Computed values

r²SCAN predicts that germanium diphosphide (Pa-3, no. 205) has an E_form of 0.07 eV per atom. HSE predicts that Nb3Ir3Ge2Si (P-62m, no. 189) (remark: doubtful: it includes the strain energy of another functional's geometry) has an E_form of -0.72 eV per atom.